First-principles data

With r²SCAN, we obtain for a neutral missing indium atom in famatinite-type Ga3InP4 (32-atom supercell) an average outward relaxation of the first-neighbor shell around the defect of -0.012 Å and a maximum atomic displacement in the host lattice of 0.087 Å. With r²SCAN, we obtain for S4SeZn5(100) in I-4m2, #119 (3.8 Å thick layer) a valence band maximum below the vacuum level of 6.11 eV. Calculations on Mo3Ta4 in C2/m, #12 with PBEsol yield a density of states N(E) averaged over approximately EF ± 0.2 eV of 0.693 states/eV per atom. Calculations on a slab cut parallel to the (010) plane of Ca3N6YZr2 (~10 Å slab cut parallel to {11-20} of the hexagonal parent structure, with Mg occupying the outermost Ca sites) with r²SCAN yield a work function φ of 4.72 eV. Calculations on aluminum-site cadmium (site 2 of 2) in Al3Nb2Ru6Ti in C2/m, #12 (substitution level 1/6) with HSEsol yield a density of states N(E) averaged over approximately EF ± 0.4 eV of 0.433 states/eV per atom. Calculations on a two-dimensional (2D) nanosheet of CSb2Ta2 in R-3m, #166 (number of layers: 2) with LDA (remark: doubtful) yield a work function φ of 4.66 eV. With HSE06, we obtain for a neutral zirconium antisite on the copper site in Al2CuZr in P4/mmm, #123 (32-atom supercell) a density of states N(E) averaged over approximately EF ± 0.4 eV of 0.289 states/eV per atom. With r²SCAN, we obtain for MoPt2Se8V in P2, #3 (remark: doubtful) a density of states N(E) averaged over approximately EF ± 0.4 eV of 0.304 states/eV per atom, a spin polarization near the Fermi level of -27.27 % and a largest atomic spin magnetic moment of 1.535 Bohr magnetons. Calculations on Mo2NiW3(010) in Amm2, #38 (6.4 Å thick layer) with PBEsol yield a density of states N(E) averaged over approximately EF ± 0.2 eV of 0.848 states/eV per atom. Calculations on a neutral Sb-on-As antisite (site 3 of 3) in Ga7P3As3Sb in Cm (42-atom cell) with HSE06 yield a computed max. energy gap near EF of 0.611 eV and a computed E_LUMO − E_HOMO of 0.611 eV. Calculations on SeTe(001) in P212121, #19 (11.2 Å thick layer) with HSE12s (remark: doubtful: this k-mesh is coarse for a metal) yield a valence band maximum below the vacuum level of 5.08 eV. With rMS-RPBEl, we obtain for tantalum-site zirconium in MoNTa in P4/nmm, #129 (substitution level 1/8) a density of states N(E) averaged over approximately EF ± 0.4 eV of 0.266 states/eV per atom. Calculations on Cl2I2K2Mg in I4/mmm, #139 with r²SCAN yield a length of lattice vector a of 5.028 Å and a c-axis lattice parameter of 17.77 Å. With PET-OMat-S+D3(BJ) (machine-learned potential), we obtain for KNaO5SmTa(100) in P4/nmm, #129 (5.7 Å thick layer) a specific surface energy of 1.00 J/m2. Calculations on O3PdRa2 in Immm, #71 with PET-MAD-S 1.6 (machine-learned potential) yield a K0 of 84 GPa. Calculations on Al4Ni5Zr(110) in P4/mmm, #123 (6.1 Å thick layer) with HISS (remark: doubtful: it includes the strain energy of another functional's geometry) yield a specific surface energy of 1.71 J/m2. Calculations on strontium-site indium in tetragonal strontium hafnium oxide in I4/mcm, #140 (substitution level 1/8) with HSE06 yield a computed max. energy gap near EF of 2.151 eV, a computed E_LUMO − E_HOMO of 1.215 eV, a net μ_spin per cell of 1 Bohr magnetons and a largest atomic spin magnetic moment of 0.326 Bohr magnetons. As measured, undoped SrHfO3 (cubic perovskite, Pm-3m) has a band gap of 6.1 eV. With HSE06, we obtain for Ba2Li3N4Ta(001) in C2/c, #15 (4.8 Å thick layer) a mean distance to the closest neighbouring atom of 2.119 Å, a slab thickness between the outermost nuclei of 3.804 Å and a minimum atomic pair distance r_min of 1.934 Å. Calculations on the neutral lanthanum self-interstitial in La2Pd9Zr in P4/mmm, #123 (24-atom supercell) with r²SCAN yield a maximum atomic displacement in the host lattice of 0.624 Å. With PBEsol, we obtain for a neutral tantalum antisite on the niobium site in NbTa5Ti2 in I4/mmm, #139 (32-atom supercell) a density of states N(E) averaged over approximately EF ± 0.4 eV of 1.475 states/eV per atom. With HSE03, we obtain for Cl substituting for S (3-fold site) in MgTi4S8 in R-3m (1 in 32) a density of states N(E) averaged over approximately EF ± 0.4 eV of 0.366 states/eV per atom. Calculations on F6GaLiTl2(11-20) in P-3m1, #164 (11.7 Å thick layer) with HSEsol yield a computed direct band gap of 6.035 eV. With PBEsol, we obtain for AlFeIrNb in F-43m, #216 a density of states N(E) averaged over approximately EF ± 0.2 eV of 0.498 states/eV per atom, a ⟨vF⟩ of 2.888 10⁵ m/s, a spin polarization near the Fermi level of 86.99 %, a VRH shear modulus G of 66.25 GPa, an isotropic Young's modulus in the Voigt–Reuss–Hill (VRH) scheme of 181.6 GPa and an elastic tensor component C11 of 276.4 GPa. With HSE12, we obtain for Br2Fr5I3(110) in C2/m, #12 (5.1 Å thick layer) an electron affinity of 1.73 eV.